Crystal, Symmetry, Method, VB1–VB2 splitting in the spin channel of the VBM [eV]
strontium chromium oxide (Sr2CrO4), "P21/m, #11", r2SCAN+U, 0.31